{"formula": "bare W(110)", "case": "reaction HfCl4 → HfCl3* + Cl* at a full inhibitor layer of diethyl sulfide (bound by Et2S → C2H5S* + C2H5*; 2.7 per nm²), 1.48 nm² cell", "xc": "r2SCAN+rVV10", "remark": "not checked against measurements", "reaction energy to the adsorbed products, relative to the separated reactants [eV]": -1.04}